ωB97X-D3(BJ) gives gaseous Si(nBu)F3⁻ (doublet, anion of: butyltrifluorosilane) (remark: the ion is at best metastable) a lowest Hirshfeld spin population on one F atom of 0.03 and a highest Hirshfeld spin population on one F atom of 0.10.
ωB97X-D3(BJ) predicts that gaseous Si(GeH3)F3⁻ (doublet, anion of: trifluoro(germyl)silane) has a lowest Hirshfeld spin population on one F atom of 0.02 and a highest Hirshfeld spin population on one F atom of 0.08.